DFT results

Task: estimate the r2SCAN result for Rb<sub>2</sub>Ni<sub>2</sub>ZrSe<sub>4</sub> (P-1).
Answer: enthalpy of formation -1.10 eV per atom

Task: estimate the r²SCAN+rVV10 result for In<sub>3</sub>Se (Imm2).
Answer: enthalpy of formation -0.24 eV per atom

Task: estimate the r²SCAN+U result for CuNiTeO6 (P42nm).
Answer: enthalpy of formation -0.94 eV per atom

Q: What does r²SCAN+rVV10 give for Tl2AgNp3S8 (Cm)?
A: The enthalpy of formation is -1.21 eV per atom.

Q: What does r2SCAN give for CaHf<sub>4</sub>N<sub>6</sub> (Cmcm)?
A: The enthalpy of formation is -1.87 eV per atom.

Q: What does r2SCAN give for Y<sub>2</sub>PdPt<sub>3</sub>Al<sub>2</sub> (P3m1)?
A: The enthalpy of formation is -1.20 eV per atom.

Task: estimate the r2SCAN result for cesium zinc phosphate (CsZnPO<sub>4</sub>) (Pnma).
Answer: enthalpy of formation -2.30 eV per atom

Task: estimate the r2SCAN result for Zr<sub>2</sub>VPtN (P4/mmm).
Answer: enthalpy of formation -1.24 eV per atom

Task: estimate the r²SCAN+rVV10 result for C<sub>5</sub>H<sub>5</sub>BO<sub>4</sub> (P2<sub>1</sub>/c).
Answer: enthalpy of formation -0.67 eV per atom

Q: What does r²SCAN+rVV10 give for Rb3Ce2HoS6 (C2/m)?
A: The enthalpy of formation is -2.14 eV per atom.

Task: estimate the r2SCAN result for YbOSe (P4/nmm).
Answer: enthalpy of formation -2.40 eV per atom

Task: estimate the r²SCAN+rVV10 result for C<sub>10</sub>H<sub>16</sub>N<sub>4</sub>O<sub>9</sub>Pb (P-1).
Answer: enthalpy of formation -0.55 eV per atom